At the PET-MAD-S 1.6 (machine-learned potential) level, the (001) facet of orthorhombic Ta2NbGe6 (C222) (13.5 Å film) shows a surface energy of 1.7 J m⁻².
According to SevenNet-l3i5 (machine-learned potential), a neutral O interstitial in HgIn (R-3m) (32-atom cell, Hg-rich) has a formation energy of -1.8 eV.
At the PBE level, the (11-20) facet of rhombohedral ordered In0.5Al0.5P0.5As0.5 (R3m) (4.1 Å film) shows an IP of 5.6 eV.
According to PBEsol, a neutral Pt vacancy (V_Pt) in LaIrSi-type BaPtAs (24-atom cell) has an electronic DOS in a window of about ±0.4 eV centered on the Fermi energy of 0.447 states/eV per atom.
At the PBE level, the (010) surface of FeB-type LaSi (Pnma) (4.0 Å film) shows an IP of 2.6 eV.
According to r2SCAN, the (100) facet of orthorhombic Fe2CoNi (Imm2) (7.4 Å film) has a WF of 4.2 eV.
According to LDA, the (010) surface of Nb2S5 (Pmmn) (7.5 Å film) has an average nearest-neighbour interatomic distance of 2.263 Å, a slab thickness d between the centres of the outermost atoms of 5.742 Å and a shortest interatomic contact of 2.185 Å.
According to PBEsol, monoclinic NiAl4 (C2/m) has an electronic DOS in a window of about ±0.4 eV centered on the Fermi energy of 0.398 states/eV per atom.
According to PBE, orthorhombic GeSi5 (Imm2) has an average volume per atom of 21 Å³ per atom.
According to HSE03, the (10-10) facet of trigonal Pb3STe2 (P-3m1) (11.7 Å film) has a computed minimum direct band gap of 0.815 eV.
Experimentally, undoped Si (diamond, Fd-3m) has a band gap of 1.11 eV (298 K). According to HSE06, a neutral Si vacancy in diamond cubic Si (Fd-3m) (32-atom cell) has a computed widest band gap in the vicinity of the Fermi level of 0.281 eV and a computed HOMO-LUMO gap of 0.000 eV.
According to PET-OMat-S (machine-learned potential), the (001) surface of tetragonal WSi2 (I4/mmm) (15.7 Å film) has a surface energy of 2.3 J m⁻².